Calculations on Mg2CoSn (P63/mmc) (uniaxial strain ∥ [11-20]: -1%) with SevenNet-0 (machine-learned potential) yield an energy relative to the unstrained cell of 0.399 meV/atom and a uniaxial stress, positive in tension of -0.696 GPa. Calculations on SnSi5 (P3m1) ((0001) plane strained biaxially by +1.5%) with r2SCAN yield an energy relative to the unstrained cell of 5.889 meV/atom and a mean in-plane stress, positive in tension of 2.754 GPa. With EAM (force field), we obtain for Ta7Mo (Cmmm) ((010)-plane biaxial strain: -2.4%, cell clamped out of plane) an energy relative to the unstrained cell of 28.51 meV/atom and a mean in-plane stress, positive in tension of -11.26 GPa. Calculations on hawleyite (CdS) (under uniaxial strain of +1% in the [001] direction, other dimensions fixed) with Stillinger-Weber (force field) yield an energy relative to the unstrained cell of 0.831 meV/atom and a uniaxial stress, positive in tension of 1.065 GPa. Calculations on Pb3Sn2S2Se3 (R3m) ((11-20)-plane biaxial strain: -1.5%, cell clamped out of plane) with SevenNet-0 (machine-learned potential) yield an energy relative to the unstrained cell of 4.147 meV/atom and a mean in-plane stress, positive in tension of -1.719 GPa. Calculations on Sc4Se3STe2 (C2) ((010) plane strained biaxially by -2%) with PET-MAD-S 1.6+D3(BJ) (machine-learned potential) yield an energy relative to the unstrained cell of 8.692 meV/atom and a mean in-plane stress, positive in tension of -2.854 GPa. Calculations on Na4AuIBrCl (P2/m) (uniaxial strain ∥ [001]: -0.8%) with LDA yield an energy relative to the unstrained cell of 0.119 meV/atom and a uniaxial stress, positive in tension of -0.195 GPa. Calculations on Ir2CuZn (P4mm) (uniaxial strain ∥ [100]: +0.75%) with MACE-MPA-0 (machine-learned potential) yield an energy relative to the unstrained cell of 0.675 meV/atom and a uniaxial stress, positive in tension of 2.072 GPa. Calculations on Ag2HgGeTe4 (I-42m) ((100) plane strained biaxially by +1%) with r2SCAN yield an energy relative to the unstrained cell of 0.778 meV/atom and a mean in-plane stress, positive in tension of 0.390 GPa. Calculations on akimotoite (MgSiO3) (R-3) (+1.5% uniaxial strain along [0001]) with r2SCAN yield an energy relative to the unstrained cell of 1.992 meV/atom and a uniaxial stress, positive in tension of 5.282 GPa. With r2SCAN, we obtain for YTlSSe (P-6m2) (uniaxial strain ∥ [0001]: -3.6%) an energy relative to the unstrained cell of 7.595 meV/atom and a uniaxial stress, positive in tension of -2.401 GPa. With r2SCAN, we obtain for YGaAl3N5 (Imm2) ((100) plane strained biaxially by +0.5%) an energy relative to the unstrained cell of 0.724 meV/atom and a mean in-plane stress, positive in tension of 1.934 GPa. Calculations on CsK2TlCl4 (P2/m) (+2.4% biaxial strain in the (001) plane, other dimensions held) with r2SCAN yield an energy relative to the unstrained cell of 4.472 meV/atom and a mean in-plane stress, positive in tension of 0.822 GPa. With PET-MAD-S 1.6 (machine-learned potential), we obtain for SnZrCl6 (R-3) (uniaxial strain ∥ [0001]: +0.8%) an energy relative to the unstrained cell of 0.129 meV/atom and a uniaxial stress, positive in tension of 0.181 GPa. Calculations on Cs2NaIrCl6 (Fm-3m) (uniaxial strain ∥ [110]: -0.8%) with rev-vdW-DF2 yield an energy relative to the unstrained cell of 0.143 meV/atom and a uniaxial stress, positive in tension of -0.253 GPa. Calculations on CaAl2Te4 (P4/nbm) ((001) plane strained biaxially by -1%) with SevenNet-l3i5 (machine-learned potential) yield an energy relative to the unstrained cell of 1.005 meV/atom and a mean in-plane stress, positive in tension of -0.508 GPa. With PBEsol, we obtain for CaB2SiO6 (R-3) ((11-20) plane strained biaxially by -1%) an energy relative to the unstrained cell of 1.785 meV/atom and a mean in-plane stress, positive in tension of -3.082 GPa. With N12, we obtain for Cd2Hg3STe4 (Cm) (under uniaxial strain of -2.4% in the [010] direction, other dimensions fixed) an energy relative to the unstrained cell of 4.331 meV/atom and a uniaxial stress, positive in tension of -1.598 GPa. Calculations on HP-Bi2O3 (P31c) ((0001) plane strained biaxially by -1.6%) with PET-OMat-S (machine-learned potential) yield an energy relative to the unstrained cell of 2.530 meV/atom and a mean in-plane stress, positive in tension of -1.599 GPa. With LDA, we obtain for HfO2 (P42/nmc) (+4.5% uniaxial strain along [001]) an energy relative to the unstrained cell of 19.85 meV/atom and a uniaxial stress, positive in tension of 12.59 GPa. With PBEsol, we obtain for chalcopyrite ZnSnP2 (I-42d) (+3% uniaxial strain along [110]) an energy relative to the unstrained cell of 6.399 meV/atom and a uniaxial stress, positive in tension of 3.027 GPa. With r2SCAN, we obtain for Li2ScTlS2Se2 (P1) (uniaxial strain ∥ [010]: -2.25%) an energy relative to the unstrained cell of 0.733 meV/atom and a uniaxial stress, positive in tension of -0.400 GPa. With rev-vdW-DF2, we obtain for GaBNAs (P-6m2) ((0001) plane strained biaxially by -1%) an energy relative to the unstrained cell of 5.298 meV/atom and a mean in-plane stress, positive in tension of -5.278 GPa. With CHGNet 0.3.0 (machine-learned potential), we obtain for SnS2 (Fd-3m) (uniaxial strain ∥ [001]: -3.6%) an energy relative to the unstrained cell of 1.554 meV/atom and a uniaxial stress, positive in tension of -0.488 GPa. With PET-OMAD-S (machine-learned potential), we obtain for chalcopyrite AgAlSe2 (uniaxial strain ∥ [100]: +2%) an energy relative to the unstrained cell of 0.916 meV/atom and a uniaxial stress, positive in tension of 0.648 GPa. Calculations on LaCuO2 (P63/mmc) ((0001) plane strained biaxially by +0.5%) with PBEsol+D3(BJ) yield an energy relative to the unstrained cell of 0.400 meV/atom and a mean in-plane stress, positive in tension of 0.886 GPa. With PET-OMat-S (machine-learned potential), we obtain for SnSi4Ge2C (Cm) ((001) plane strained biaxially by -3%) an energy relative to the unstrained cell of 16.77 meV/atom and a mean in-plane stress, positive in tension of -4.551 GPa. Calculations on rhombohedral Sb2Te3 (uniaxial strain ∥ [1-100]: -0.8%) with r2SCAN+rVV10 yield an energy relative to the unstrained cell of 0.396 meV/atom and a uniaxial stress, positive in tension of -0.459 GPa. Calculations on HgZn3S3Te (R3m) (+1.6% uniaxial strain along [1-100]) with r2SCAN yield an energy relative to the unstrained cell of 0.887 meV/atom and a uniaxial stress, positive in tension of 0.964 GPa. With LDA, we obtain for InGaS2 (P21/m) ((010) plane strained biaxially by +2.4%) an energy relative to the unstrained cell of 4.006 meV/atom and a mean in-plane stress, positive in tension of 1.106 GPa. With PET-OMat-S (machine-learned potential), we obtain for GaAl2PAs2 (I-4m2) ((001) plane strained biaxially by +3.6%) an energy relative to the unstrained cell of 19.11 meV/atom and a mean in-plane stress, positive in tension of 3.618 GPa. Calculations on Al5BN6 (P31m) (under uniaxial strain of +3% in the [0001] direction, other dimensions fixed) with PET-OMat-S+D3(BJ) (machine-learned potential) yield an energy relative to the unstrained cell of 10.79 meV/atom and a uniaxial stress, positive in tension of 12.00 GPa.